First-principles data

r2SCAN+U+rVV10 run on Cs2NaMnI6 [P-3m1] finished: manganese site moment = 4.41 Bohr magnetons, iodine site moment = -0.07 Bohr magnetons